tetragonal Ge₂SiSn₃(100) [I4̄m2], 4.3-Å-thick slab passivated with hydrogen by DFT (PBEsol) -> electron affinity (EA) 3.37 eV
orthorhombic AlCaCu(100) [Pnma], film 7.0 angstroms in thickness by WC -> workfunction 3.27 eV
MgCdZnTe3 [Imm2], (010) surface, 11.2 Å film by optB86b-vdW (remark: doubtful: it includes the strain energy of another functional's geometry) -> specific surface energy 0.41 J/m²
ZrTa2Al4 [I4/mmm] by PET-OMat-S (machine-learned potential) -> ΔEf -0.35 eV atom⁻¹
monoclinic AlGaIn₂S₂Se₂ [Cm] by r²SCAN+D3(BJ) (remark: doubtful) -> me* 0.34 m_e
Mg2Ge2SbAs2P [C2] by hybrid DFT (HSE06) -> average distance between Sb and its 4 nearest neighbours 2.706 Å, average distance between P and its 4 nearest neighbours 2.436 Å
hexagonal MoN₃W₂(112̄0) [P6̄m2], film 4.3 angstroms in thickness by r²SCAN+rVV10 (remark: doubtful: it includes the strain energy of another functional's geometry) -> specific surface energy 2.49 J/m²
CuAl2-type BFe₂, O_B, O doping level: 12.5% by DFT (PBEsol) -> average DOS within approximately ±0.4 eV of the Fermi level 0.815 states/eV per atom, spin polarization near EF -18.49 %, total spin moment per cell 30.23 Bohr magnetons, maximum local spin moment 2.113 Bohr magnetons
orthorhombic MgO₇Zn₆ [Imm2] by DFT (r2SCAN) -> lattice constant a 3.224 Å, cell length b 22.54 Å, lattice constant c 4.545 Å
Cr2As [P4/nmm], (001) surface, 18.7 Å film by DFT (LDA) (remark: doubtful) -> average DOS within approximately ±0.2 eV of the Fermi level 0.795 states/eV per atom, spin polarization near EF -6.09 %, maximum local spin moment 1.638 Bohr magnetons
tetragonal CSi₉ [I4̄], neutral Fᵢ, supercell of 30 atoms, under silicon-rich conditions by vdW-DF (remark: doubtful: it includes the strain energy of another functional's geometry) -> E_form -0.89 eV
tetragonal AgCa₂ [I4/mcm], neutral Vac_Ca, periodic cell with 24 atoms by DFT (r2SCAN) -> mean outward NN displacement Δr around the defect 0.014 Å, maximum atomic displacement in the host lattice 0.295 Å
tetragonal GaNiSc₂(110) [P4/mmm], film 9.1 angstroms in thickness by hybrid DFT (HSE06) -> average DOS within approximately ±0.2 eV of the Fermi level 0.579 states/eV per atom
tetragonal Ga₃S₄ [I4₁/amd] by DFT (PBEsol) -> average DOS within approximately ±0.4 eV of the Fermi level 0.265 states/eV per atom
Cd5ZnS4Se2 [Pmm2], Hg substituting for Cd (next to 2 S and 2 Se), 1 in 20 by DFT (r2SCAN) -> theoretical maximum gap around the Fermi energy 1.265 eV, theoretical energy separation between the highest filled and lowest empty states 1.265 eV
hexagonal AuIn [P6₃/mmc], Pb_In, site fraction 1/16 by DFT (PBEsol) -> average DOS within approximately ±0.4 eV of the Fermi level 0.384 states/eV per atom